First-principles data

Calculations on CsUTiTe5 (Pmma) with r2SCAN+rVV10 yield a magnetization M of 0.00 Bohr magnetons per atom.

With r2SCAN+U, we obtain for BaNiP2O7 (P-1) a magnetization M of 0.00 Bohr magnetons per atom.

Calculations on Sc2Ga3 (Cmcm) with r2SCAN meta-GGA yield a magnetization M of 0.10 Bohr magnetons per atom.

Calculations on K₂PbPaS₄ (P2/m, no. 10) with r2SCAN+rVV10 yield a magnetization M of 0.00 Bohr magnetons per atom.

Calculations on C6H6CuN8O4 (P21/c) with r2SCAN+rVV10 yield a magnetization M of 0.04 Bohr magnetons per atom.

Calculations on MgNi₇ (Fm-3m, no. 225) with r2SCAN meta-GGA yield a magnetization M of 0.52 Bohr magnetons per atom.

With r2SCAN meta-GGA, we obtain for La₅Co₂Al₂ (Pbam, no. 55) a magnetization M of 0.00 Bohr magnetons per atom.

Calculations on CuZnTi(PO₄)₃ (R3c, no. 161) with r2SCAN meta-GGA yield a magnetization M of 0.00 Bohr magnetons per atom.

Calculations on La₁₀Ge₃P₃ (P-62m, no. 189) with r2SCAN meta-GGA yield a magnetization M of 0.00 Bohr magnetons per atom.

With r2SCAN meta-GGA, we obtain for Y₂MnCo₃ (P6₃/mmc, no. 194) a magnetization M of 1.14 Bohr magnetons per atom.

Calculations on Cu₂NiTaO₆ (P1, no. 1) with r2SCAN+U yield a magnetization M of 0.00 Bohr magnetons per atom.

With r2SCAN meta-GGA, we obtain for MgV₂Ni₉ (P4/mmm, no. 123) a magnetization M of 0.00 Bohr magnetons per atom.

With r2SCAN+U, we obtain for Ca₃Fe₄Mo₆O₂₄ (P-1, no. 2) a magnetization M of 0.38 Bohr magnetons per atom.

Calculations on NaTlFeCl₅ (C2/c, no. 15) with r2SCAN+U+rVV10 yield a magnetization M of 0.00 Bohr magnetons per atom.

Calculations on Ti5Pd (P4/mmm) with r2SCAN meta-GGA yield a magnetization M of 0.00 Bohr magnetons per atom.

Calculations on La₂Y₃In₄ (P2₁/c, no. 14) with r2SCAN meta-GGA yield a magnetization M of 0.00 Bohr magnetons per atom.

With r2SCAN meta-GGA, we obtain for Sc2Cu2Ga (Immm) a magnetization M of 0.12 Bohr magnetons per atom.

With r2SCAN meta-GGA, we obtain for Hf₃Zn₇Al₂ (R-3m, no. 166) a magnetization M of 0.01 Bohr magnetons per atom.

Calculations on AgInNpS₄ (Imma, no. 74) with r2SCAN meta-GGA yield a magnetization M of 0.00 Bohr magnetons per atom.

With r2SCAN meta-GGA, we obtain for MnTiSe₃ (C2/m, no. 12) a magnetization M of 0.00 Bohr magnetons per atom.

Calculations on Cd₂RhO₄ (Pbam, no. 55) with r2SCAN meta-GGA yield a magnetization M of 0.14 Bohr magnetons per atom.

With r2SCAN meta-GGA, we obtain for Gd₂(CN₂)₃ (R-3c, no. 167) a magnetization M of 0.00 Bohr magnetons per atom.

Calculations on Na₂PbNiCl₆ (R3, no. 146) with r2SCAN+U+rVV10 yield a magnetization M of 0.00 Bohr magnetons per atom.

Calculations on Mn₃Cr₃S₈ (R-3m, no. 166) with r2SCAN meta-GGA yield a magnetization M of 0.93 Bohr magnetons per atom.